DFT results

- Pca2₁ HfO2 with 6.25% Ba on cation sites, compensated by vacancies on 3.12% of O sites, film orientation (001), biaxial strain -2%, alloy model: one Hf30Ba2O62 SQS, domain state: single, tensor axes: 1 = long axis, 3 = P direction from the fluorite reference: DFT (r2SCAN) (remark: not checked against measurements) out-of-plane d33,f of a substrate-clamped film -2.10 pm/V
- polar Pca2₁ phase of ZrO2 with 6.25 cat.% Sn, film orientation (001), biaxial strain +2%, alloy model: one Zr30Sn2O64 SQS, domain state: single, tensor axes: 1 = long axis, 3 = P direction from the fluorite reference: DFT (LDA) (remark: not checked against measurements) out-of-plane d33,f of a substrate-clamped film -7.97 pm/V
- polar orthorhombic (Pca21) Hf0.5Zr0.5O2 with La on 9.38% of the cation sites and V on 9.38% of the cation sites, fully relaxed, one Hf13Zr13La3V3O64 special quasirandom structure (SQS), single-domain, x_1 along the long axis and x_3 along P, with P referenced to fluorite: DFT (r2SCAN) (remark: not checked against measurements; the polar phase is strongly distorted; functionals disagree widely) d33,f (clamped film, along c) -27.80 pm/V
- Zn and Zr co-doped wurtzite GaN (8.33% and 8.33% of cation sites, respectively), (0001) film, +2% epitaxial strain, one Ga40Zn4Zr4N48 SQS supercell, single-domain state: DFT (PBEsol) (remark: the same calculation in r2SCAN+rVV10 missed its lab check) out-of-plane d33,f of a substrate-clamped film 5.32 pm/V
- polar Pca2₁ phase of Hf0.75Zr0.25O2 with 6.25 cat.% Si, fully relaxed, one Hf23Zr7Si2O64 special quasirandom structure (SQS), single-domain, x_1 along the long axis and x_3 along P, with P referenced to fluorite: DFT (r2SCAN) (remark: not checked against measurements) d33,f (clamped film, along c) -6.49 pm/V